According to LDA, the neutral Hg_i defect in CdHg4Zn3Te8 (No. 35) (periodic cell with 32 atoms) has a largest spin moment on one atom of 0.000 μB.